Calculated properties

* clean monoclinic HfO$_{2}$($\bar{1}$11) surface, surface O atom (bonded to 3 Hf, and to Ga of the adsorbate; 0.3 Å below the adsorbate-free surface's top heavy atom) beside the adsorbed product of the step GaEt3 → GaEt2* + Et*, at a coverage of 0.76/nm²: r2SCAN+rVV10 (remark: the product may have lower forms) shortest bond length O-Hf 2.16 Å, longest bond length O-Hf 2.39 Å, bond length O-Ga (to the adsorbate) 2.10 Å